Computed values

PBEsol at r2SCAN's lattice run on zinc blende Si0.5Ge0.5, complex of carbon substituting for silicon and a vacancy on the silicon sublattice, an ordered alloy, charge -1, Cs symmetry, local vibrational mode: the highest of 3 (remark: the ground state's spin is unsure; the cell may be too small) finished: ω_harm (64-site cell, 1 k-point) = 522 cm^-1
rev-vdW-DF2 run on adsorbate-free Pt(111), band of the antisymmetric Ru-O stretch of O bonded to Pt and Ru (one mode per cell) at the reacting site after the step RuO4 → RuO3* + O*, lateral cell size 1.1 nm² (remark: such values missed their lab check in r2SCAN+rVV10; the product may have lower forms) finished: harmonic frequency ω = 700 cm^-1
DFT (PBEsol) run on amorphous InGaZnO4 with 6.9 OH/nm², band of the symmetric C-H stretch of CH3 bonded to C (one mode per cell) at the reacting site after the step O-H* + ZnEt2 → O-ZnEt* + C2H6, lateral cell size 1.2 nm² (remark: such values missed their lab check in r2SCAN+rVV10; one small patch, and a learned potential made the glass; the product may have lower forms) finished: harmonic frequency ω = 2923 cm^-1
rev-vdW-DF2 run on Si(111), with one OH on each top Si atom, band of the Hf-O stretch of O bonded to Hf and Si (mixed with the motion of the slab's own bonds; one mode per cell) at the reacting site after the step O-H* + HfCl4 → O-HfCl3* + HCl, 1.2 nm² cell (remark: an idealized termination; the product may have lower forms) finished: harmonic frequency ω = 452 cm^-1
r2SCAN+rVV10 run on β-Si3N4(0001) with 6.0 NH2/nm² and 6.0 NH/nm², band of the symmetric N-H stretch of weakly hydrogen-bonded NH2 bonded to Si (one mode per cell) at the reacting site before the step N-H* + SiCl4 → N-SiCl3* + HCl, lateral cell size 1.5 nm² (remark: such values missed their lab check in r2SCAN+rVV10) finished: harmonic frequency ω = 3499 cm^-1, harmonic wavenumber with deuterium substituted for hydrogen = 2529 cm^-1
PBEsol at r2SCAN's lattice run on wurtzite GaN, complex of phosphorus substituting for nitrogen and interstitial nitrogen, charge +1, C1 symmetry, local vibrational mode: the 2nd highest of 6 found about its light atoms (remark: may lie within the host's longitudinal optical band) finished: harmonic frequency ω = 737 cm^-1
r2SCAN+rVV10 run on adsorbate-free W(110), band of the rock of CH2 bonded to C and S (mixed with the rock of CH3 bonded to C; one mode per cell) at the reacting site after the step EtSH → SEt* + H* (EtSH dissociates at a bond to H), lateral cell size 1.1 nm² (remark: such values missed their lab check in r2SCAN+rVV10; the product may have lower forms) finished: harmonic frequency ω = 763 cm^-1, harmonic wavenumber with deuterium substituted for hydrogen = 566 cm^-1
rev-vdW-DF2 run on OH-terminated α-cristobalite SiO2(101) with 4.9 single Si-OH groups per nm², band of the O-H stretch of hydrogen-bonded OH bonded to Hf and Si (one mode per cell) at the reacting site before the step O-HfCl3* + MeOH → O-HfCl2(OMe)* + HCl (earlier: HfCl4 binds at O-H and loses Cl as HCl), lateral cell size 1.6 nm² (remark: such values missed their lab check in r2SCAN+rVV10) finished: harmonic frequency ω = 3392 cm^-1
r2SCAN+rVV10 run on hydroxylated (0001) surface of α-Al2O3 at a bridging OH coverage of 15.3 nm⁻², band of the bend of OH bonded to two Al and Hf (the lower in wavenumber of 2 such; 2 modes per cell) at the reacting site after the step O-H* + HfBr4 → O-HfBr3* + HBr, lateral cell size 1.4 nm² (remark: such values missed their lab check in r2SCAN+rVV10; the product may have lower forms) finished: intensity-weighted mean harmonic frequency = 868 cm^-1, harmonic wavenumber with deuterium substituted for hydrogen = 680 cm^-1
r2SCAN meta-GGA run on monoclinic ZrO2 (P21/c), N on O's site, charge +2, at a 3-fold site of O, C1 symmetry, local vibrational mode: the only one, mainly a stretch of O-N (remark: its lab check passed, but had no case like this) finished: harmonic frequency ω = 997 cm^-1, localised-mode wavenumber in the harmonic approximation for ¹⁵N rather than ¹⁴N on the defect's N site = 978 cm^-1, harmonic frequency ω with an O atom 1.39 Å away from the defect's N labeled as ¹⁸O instead of ¹⁶O = 972 cm^-1
r2SCAN+rVV10 run on (-111) facet of monoclinic HfO2 hydroxylated to 2.3 terminal and 2.3 bridging OH sites per nm², gain peak (mostly the C-H stretch of CH bonded to two C and Ru) in the infrared difference spectrum (after less before, reacting groups only, field normal to the surface, 20 cm-1 line width) of the step O-H* + RuCp2 → O-Ru(C5H5)* + CpH, lateral cell size 1.3 nm² (remark: such values missed their lab check in r2SCAN+rVV10; the product may have lower forms) finished: harmonic frequency ω = 3238 cm^-1
RPBE at r2SCAN's lattice run on beta-Ga2O3, complex of aluminum substituting for gallium and interstitial oxygen, charge +1, at a 6-fold site of Ga and a 3-fold site of O, C1 symmetry, local vibrational mode: the only one, mainly a stretch of O-O (remark: its lab check passed, but had no case like this) finished: harmonic frequency ω = 1109 cm^-1
r2SCAN meta-GGA run on zinc blende AlAs (F-43m, cubic), complex of a vacancy on the arsenic sublattice and the hydrogen interstitial, charge -1, Cs symmetry, local vibrational mode: the highest of 5, mainly a stretch of Al-H (remark: rough, as the stretch pulls hard on its neighbours) finished: harmonic frequency ω = 1718 cm^-1, ω_harm (64-site cell, 1 k-point) = 1708 cm^-1, harmonic wavenumber with deuterium substituted for the hydrogen atom of the defect = 1227 cm^-1
PBEsol at r2SCAN's lattice run on wurtzite ZnO (P63mc), Al on Zn's site next to Cu on Zn's site, charge 0, C1 symmetry, local vibrational mode: the 2nd highest of 7, mainly a stretch of O-Al (remark: its lab check passed, but had no case like this; the structure may be metastable in r2SCAN) finished: harmonic frequency ω = 658 cm^-1
r2SCAN+rVV10 run on bare (111) surface of bixbyite In2O3, band of the In-O stretch of O bonded to In and Mo (2 modes per cell) at the reacting site after the step MoO2Cl2 → MoO2Cl* + Cl*, lateral cell size 1.8 nm² (remark: such values missed their lab check in r2SCAN+rVV10; other bonds also changed, which the equation doesn't show; noisy force constants; the product may have lower forms; less sure, as it couples to atoms that were held) finished: intensity-weighted mean harmonic frequency = 353 cm^-1
rev-vdW-DF2 run on hydroxylated hexagonal La2O3(0001), with 10.0 OH per nm², band of the O-H stretch of weakly hydrogen-bonded OH bonded to three La (one mode per cell) at the reacting site after the step O-H* + SiMe3(NMe2) → O-SiMe3* + HNMe2, 1.2 nm² cell (remark: such values missed their lab check in r2SCAN+rVV10; one of several forms of this termination; the product may have lower forms) finished: harmonic frequency ω = 3660 cm^-1
r2SCAN+rVV10 run on AlN(10-10) surface with each top-layer Al capped by one NH2 and each top-layer N by one H, band of the antisymmetric Al-N stretch of N bonded to three Al and Hf (3 modes per cell) at the reacting site after the step N-H* + N-Hf(NH2)3* → (N)2Hf(NH2)2* + NH3 (earlier: HfCl4 binds at N-H and loses Cl as HCl, then NH3 replaces the grafted group's Cl with NH2, releasing HCl (three times)), lateral cell size 0.9 nm² (remark: the product may have lower forms) finished: intensity-weighted mean harmonic frequency = 774 cm^-1
r2SCAN+rVV10 run on (2×2)-O/Ru(0001), 0.25 ML in hcp hollow sites, band of the symmetric Ti-O stretch of O bonded to three Ru and Ti (mixed with the Ru-O stretch of O bonded to three Ru and Ti; one mode per cell) at the reacting site after the step Ti(NMe2)4 → Ti(NMe2)3* + NMe2*, lateral cell size 1.0 nm² (remark: such values missed their lab check in r2SCAN+rVV10; the product may have lower forms) finished: harmonic frequency ω = 597 cm^-1, harmonic wavenumber with deuterium substituted for hydrogen = 596 cm^-1
r2SCAN meta-GGA run on bixbyite Y2O3, complex of nitrogen substituting for oxygen and a vacancy on the yttrium sublattice, charge +4, C1 symmetry, local vibrational mode: the 3rd highest of 6, mostly of atoms other than the defect's N (remark: its lab check passed, but had no case like this) finished: harmonic frequency ω = 1072 cm^-1
rev-vdW-DF2 run on bare Mo(110), band of the rock of CH3 bonded to Al (mixed with the Al-C stretch of CH3 bonded to Al; the higher in wavenumber of 2 such; one mode per cell) at the reacting site after the step AlMe2(OiPr) → AlMe(OiPr)* + Me*, 1.1 nm² cell (remark: such values missed their lab check in r2SCAN+rVV10; the product may have lower forms) finished: harmonic frequency ω = 656 cm^-1
PBEsol at r2SCAN's lattice run on 4H-SiC (P63mc), B on Si's site next to Mg on Si's site, 4H polytype, charge -2, C1 symmetry, local vibrational mode: the highest of 3, mostly of atoms other than the defect's B, in a phonon gap (remark: its lab check passed, but had no case like this) finished: harmonic frequency ω = 706 cm^-1
r2SCAN meta-GGA run on zinc blende GaAs (F-43m, cubic), complex of boron substituting for gallium and tellurium substituting for arsenic, charge +1, C3v symmetry, local vibrational mode: the 2nd highest of 2 finished: harmonic frequency ω = 425 cm^-1, ω_harm (64-site cell, 1 k-point) = 431 cm^-1, harmonic local-mode frequency with boron-10 substituted for the defect's boron-11 atom = 444 cm^-1
HSE06 at r2SCAN's lattice run on zinc blende InP, complex of carbon substituting for phosphorus and tin substituting for indium, charge 0, C3v symmetry, local vibrational mode: the highest of 2, mainly a stretch of Sn-C finished: ω_harm (64-site cell, 1 k-point) = 538 cm^-1
DFT (PBEsol) run on adsorbate-free Al(111), band of the C-H stretch of CH bonded to two C and Ru (5 modes per cell) at the reacting site after the step RuCp2 → Ru(C5H5)* + C5H5*, lateral cell size 1.1 nm² (remark: such values missed their lab check in r2SCAN+rVV10; the product may have lower forms) finished: intensity-weighted mean harmonic frequency = 3154 cm^-1
DFT (PBEsol) run on (2×1)-reconstructed Ge(100) surface with each dimer atom capped by a single H, band of the Ge-N stretch of N bonded to two C and Ge (mixed with the motion of the slab's own bonds; the lower in wavenumber of 2 such; one mode per cell) at the reacting site after the step Ge-H* + Hf(NEtMe)4 → Ge-NEtMe* + HfH(NEtMe)3, lateral cell size 1.3 nm² (remark: the product may have lower forms) finished: harmonic frequency ω = 326 cm^-1
RPBE at r2SCAN's lattice run on bixbyite Sc2O3, complex of fluorine substituting for oxygen and the hydrogen interstitial, charge 0, C1 symmetry, local vibrational mode: the 2nd highest of 3 finished: ω_harm (80-site cell, 1 k-point) = 1252 cm^-1